When a Sr_Hf-W_Hf pair in baddeleyite-type HfO₂ (charge +1, spin 1/2, about C1 symmetry, nucleus: Hf with 7 O at 2.01 to 2.49 Å, 2.03 Å from the atom with the most spin) is calculated with HSE (remark: this charge is never the stable one; the isotropic part lacks core polarization), the isotropic ¹⁷⁷Hf hyperfine coupling a is -23.3 MHz and the axial ¹⁷⁷Hf hyperfine coupling b (A∥ = a + 2b) is -0.90 MHz.